Calculated properties

Task: estimate the RPBE result for Ag5 cluster adsorbed on the bare TiN(111) surface with Ti termination (unreacted with the surface) (remark: the same calculation in r2SCAN+rVV10 missed its lab check; the program warned about an electronic state; the slab's magnetism may be an artefact).
Answer: energy of the heaped or upright form less the flat-lying form 0.85 eV

Q: What does r2SCAN+rVV10 give for a 5-atom Co cluster on α-cristobalite SiO2(101) with 4.9 Si-CH3 per nm² (unreacted with the surface) (remark: this method missed its lab check; may include a change of the surface itself; a lower flat form between the capping groups may have been missed; rests on an intact structure that is metastable against reacting with the surface; the flat form isn't level)?
A: The energy of the heaped or upright form less the flat-lying form is -1.15 eV.

Q: What does r2SCAN+rVV10 give for Au2 cluster adsorbed on the bare WC(0001) surface with W termination (unreacted with the surface) (remark: this method missed its lab check)?
A: The energy of the heaped or upright form less the flat-lying form is 1.91 eV.

Task: estimate the RPBE result for a Ru cluster with 4 atoms on θ-TaN(0001), the next N sites being fully occupied by NH (unreacted with the surface) (remark: the same calculation in r2SCAN+rVV10 missed its lab check; a lower flat form between the capping groups may have been missed; rests on an intact structure that is metastable against reacting with the surface; an idealized termination).
Answer: energy of the heaped or upright form less the flat-lying form -1.16 eV

Task: estimate the DFT-PBEsol result for Ru_6 cluster on monolayer WSe2 (unreacted with the surface) (remark: the same calculation in r2SCAN+rVV10 missed its lab check; its magnetic state differs between methods).
Answer: energy of the heaped or upright form less the flat-lying form -2.00 eV

Task: estimate the HSE06+D3(BJ)//r2SCAN+rVV10 result for Sb_4/GaN(10-10) (clean surface) (unreacted with the surface) (remark: the same calculation in r2SCAN+rVV10 missed its lab check).
Answer: energy of the heaped or upright form less the flat-lying form 1.10 eV

Task: estimate the r2SCAN+rVV10 result for a 2-atom Ru cluster on the β-Si3N4(10-10) surface terminated by 4.5 NH2 and 4.5 NH per nm² (unreacted with the surface) (remark: this method missed its lab check; may include a change of the surface itself; a lower flat form between the capping groups may have been missed).
Answer: energy of the heaped or upright form less the flat-lying form -0.01 eV

Task: estimate the r2SCAN+rVV10 result for Rh_5 on graphene (unreacted with the surface) (remark: this method missed its lab check).
Answer: energy of the heaped or upright form less the flat-lying form -1.16 eV

Q: What does r2SCAN+rVV10 give for a 6-atom Fe cluster on monolayer MoS2 (unreacted with the surface) (remark: this method missed its lab check; its magnetic state differs between methods; the flat form isn't level)?
A: The energy of the heaped or upright form less the flat-lying form is -1.33 eV.

Task: estimate the HSE06+D3(BJ)//r2SCAN+rVV10 result for Zn_4 cluster on the clean m-HfO2(-111) surface (unreacted with the surface) (remark: the same calculation in r2SCAN+rVV10 missed its lab check).
Answer: energy of the heaped or upright form less the flat-lying form 0.00 eV

Q: What does DFT-PBEsol give for a 3-atom Ta cluster on monolayer 1T-HfS2 (unreacted with the surface) (remark: the same calculation in r2SCAN+rVV10 missed its lab check; a much lower form may have been missed; rests on an intact structure that is metastable against reacting with the surface)?
A: The energy of the heaped or upright form less the flat-lying form is 0.31 eV.

Q: What does DFT-PBEsol give for a supported Au_2 cluster on bare α-Al2O3(0001) (unreacted with the surface) (remark: the same calculation in r2SCAN+rVV10 missed its lab check; the flat form isn't level)?
A: The energy of the heaped or upright form less the flat-lying form is 0.35 eV.

Task: estimate the r2SCAN+rVV10 result for an adsorbed Pd 5-mer on O-modified Ru(0001) (2×2 adlayer, θ = 1/4, hcp threefold sites) (unreacted with the surface) (remark: this method missed its lab check; a larger cell may hold a lower, longer shape; rests on an intact structure that is metastable against reacting with the surface; the slab's magnetism may be an artefact).
Answer: energy of the heaped or upright form less the flat-lying form 1.14 eV

Task: estimate the RPBE result for Fe5 cluster on W(110) (unreacted with the surface) (remark: the same calculation in r2SCAN+rVV10 missed its lab check).
Answer: energy of the heaped or upright form less the flat-lying form 1.05 eV

Q: What does DFT-PBEsol give for adsorbed In cluster of size n = 5 on Si(111) whose top Si atoms each carry one H (unreacted with the surface) (remark: the same calculation in r2SCAN+rVV10 missed its lab check; a larger cell may hold a lower, longer shape; rests on an intact structure that is metastable against reacting with the surface; the flat form may be barely stable, or a saddle)?
A: The energy of the heaped or upright form less the flat-lying form is -0.32 eV.

Task: estimate the HSE06+D3(BJ)//r2SCAN+rVV10 result for a 4-atom Ir nanocluster on the clean (10-10) face of wurtzite-type ZnO (unreacted with the surface) (remark: the same calculation in r2SCAN+rVV10 missed its lab check; rests on an intact structure that is metastable against reacting with the surface; the flat form isn't level).
Answer: energy of the heaped or upright form less the flat-lying form 0.18 eV

Task: estimate the RPBE result for W4 cluster on Cu(100) (unreacted with the surface) (remark: the same calculation in r2SCAN+rVV10 missed its lab check).
Answer: energy of the heaped or upright form less the flat-lying form 1.18 eV

Task: estimate the rev-vdW-DF2 result for a 6-atom Ti cluster on single-layer hexagonal BN (unreacted with the surface) (remark: the same calculation in r2SCAN+rVV10 missed its lab check).
Answer: energy of the heaped or upright form less the flat-lying form -0.75 eV

Task: estimate the DFT-PBEsol result for a 3-atom Pt cluster on bare tetragonal W2N(001), of the β-Mo2N type (unreacted with the surface) (remark: the same calculation in r2SCAN+rVV10 missed its lab check; a much lower form may have been missed; rests on an intact structure that is metastable against reacting with the surface; the surface is metastable, as it has a lower form; the flat form isn't level).
Answer: energy of the heaped or upright form less the flat-lying form 3.53 eV

Q: What does RPBE give for Au4 cluster on Ir(111) (unreacted with the surface) (remark: the same calculation in r2SCAN+rVV10 missed its lab check; a larger cell may hold a lower, longer shape)?
A: The energy of the heaped or upright form less the flat-lying form is 0.01 eV.

Task: estimate the r2SCAN+rVV10 result for W_6/MgO(100) (clean surface) (unreacted with the surface) (remark: this method missed its lab check; the flat form isn't level).
Answer: energy of the heaped or upright form less the flat-lying form -2.18 eV

Q: What does r2SCAN+rVV10 give for Ru_2/TaC(100) (clean surface) (unreacted with the surface) (remark: this method missed its lab check)?
A: The energy of the heaped or upright form less the flat-lying form is 3.44 eV.

Task: estimate the r2SCAN+rVV10 result for Au3 cluster on Co(0001) (unreacted with the surface) (remark: this method missed its lab check).
Answer: energy of the heaped or upright form less the flat-lying form 1.17 eV

Q: What does RPBE give for Ru4 cluster on Mo(110) (unreacted with the surface) (remark: the same calculation in r2SCAN+rVV10 missed its lab check)?
A: The energy of the heaped or upright form less the flat-lying form is 2.58 eV.